{"formula": "BaAg2SnTeS3", "sg": "P1", "xc": "r²SCAN+rVV10 and r²SCAN", "band center of the strongest IR absorption [cm^-1]": 347, "intensity of the strongest IR band [km/mol]": 314, "summed IR intensity ΣI_IR [km/mol]": 1895, "maximum polar-mode LO frequency ωLO [cm^-1]": 364}
{"formula": "cubic B7ClCr3O13", "xc": "r²SCAN+U", "Cr root mean square displacement (1D RMSD) at 298 K [Å]": 0.095, "B root mean square displacement (1D RMSD) at 298 K [Å]": 0.064, "O root mean square displacement (1D RMSD) at 298 K [Å]": 0.063, "Cl root mean square displacement (1D RMSD) at 298 K [Å]": 0.148}
{"formula": "cubic AgMn4Se8Zn", "sg": "F-43m", "case": "at 300 K", "xc": "r2SCAN meta-GGA", "remark": "metallic, and in good metals electrons carry most of the heat; the lattice part leaves out scattering by electrons, so may be too high", "lattice thermal conductivity [W/(m K)]": 2.3, "lattice thermal conductivity without isotope scattering [W/(m K)]": 2.3, "lattice thermal conductivity at a grain size of 100 nm [W/(m K)]": 1.5, "lattice contribution to the thermal diffusivity [mm²/s]": 1.3, "heat capacity at constant volume (Cv) [MJ/(m³ K)]": 1.81, "heat-capacity-weighted anharmonic linewidth (% of frequency)": 2.2}
{"formula": "Cu2SiO3", "sg": "Cmc21", "case": "holes", "xc": "HSE06+SOC", "S (300 K, doping 1e+18 cm⁻³) [μV K⁻¹]": 608, "S (300 K, doping 1e+19 cm⁻³) [μV K⁻¹]": 410, "S (300 K, doping 1e+20 cm⁻³) [μV K⁻¹]": 221, "S (300 K, doping 1e+21 cm⁻³) [μV K⁻¹]": 97}
{"formula": "cubic Ca2Ir2O7", "sg": "Fd-3m", "case": "O 1s core level, reference: IrO2, in space group 136", "xc": "r2SCAN meta-GGA", "Fermi-level-referenced binding energy (BE) [eV]": 528.33, "chemical shift of the core level [eV]": -1.67, "initial-state contribution to the core-level shift [eV]": -1.76, "screening contribution to ΔEB [eV]": 0.09}
{"formula": "monoclinic INaO6Pb2", "sg": "P21/c", "case": "electrons", "xc": "r²SCAN+SOC", "S (300 K, doping 1e+18 cm⁻³) [μV K⁻¹]": -509, "S (300 K, doping 1e+19 cm⁻³) [μV K⁻¹]": -314, "S (300 K, doping 1e+20 cm⁻³) [μV K⁻¹]": -140, "S (300 K, doping 1e+21 cm⁻³) [μV K⁻¹]": -62}
{"formula": "rhombohedral MgSb2Te4", "sg": "R-3m", "case": "holes", "xc": "HSE06+SOC", "peak relaxation-time-normalized power factor at 300 K with S at least 100 μV K⁻¹ in absolute value [×10¹⁰ W/(m K² s)]": 2.7}
{"formula": "cerussite (lead carbonate)", "sg": "Pnma", "xc": "HSE06 hybrid DFT", "high-frequency relative permittivity": 3.67, "optical refractive index": 1.92, "linear birefringence": 0.246, "normal-incidence reflectivity from ε∞": 0.099, "electronic dipole polarizability [Å³ per formula unit]": 7.58, "experiment": "refractive index 1.99 (cerussite, at 589 nm, mean over optical directions), size of the birefringence 0.274 (cerussite, single crystal, natural gem mineral)"}